DFT results

WZ GaAs(11-20) slab, t_film = 8.1 Å / PBE / mean distance to the nearest neighbour 2.466 Å / distance between the film's outermost nuclei 6.540 Å / shortest distance between two atoms 2.447 Å
Ag1 Cs4 Li1 O8 V2 (space group Cm) / PBE (remark: doubtful: it includes the strain energy of another functional's geometry) / formation energy -2.02 eV/atom
B2 NiAl, substitutional Pt impurity at the Ni site, sublattice concentration 1/16 / PBE / density of states within about 0.4 eV of the Fermi level 0.432 states/eV per atom
C15b Laves phase MgCu4Sn, neutral Mg on the Sn site, relative to the pure elements, supercell of 24 atoms / revTPSS (remark: doubtful: it includes the strain energy of another functional's geometry) / formation energy 0.54 eV
Ga2AlSb3 (space group Imm2), (010) surface, 13.0 Å film / PBEsol / electron affinity 4.14 eV
Sn2GeZnO4 (space group Pm) / vdW-DF-cx / hole mass (harmonic mean over directions) 0.584 m_e
Cu1 W1(100) slab (space group P4/nmm), t_film = 7.9 Å / PBEsol / work function 4.12 eV
O3 Pb1 Sn2 (space group P2_1/m) / LDA / density of states within about 0.4 eV of the Fermi level 0.035 states/eV per atom
ordered In0.5Al1.5O3 (space group Cm), neutral In on the Al site (site 2 of 3), 30 atoms per supercell / PBEsol / mean outward shift of the defect site's first shell of neighbours 0.198 Å / largest shift of a host atom 0.327 Å
Ga5P2As3 (space group R3m), (11-20) surface, 4.0 Å film / PBE+D3 / ionization energy 5.25 eV
Ca1 Cd1 Ge1 P2(11-20) slab (space group P6_3mc), t_film = 5.9 Å / PBE / ionization energy 4.64 eV
HfZr3 (space group P63/mmc) / PBE / volume 23.2 Å³/atom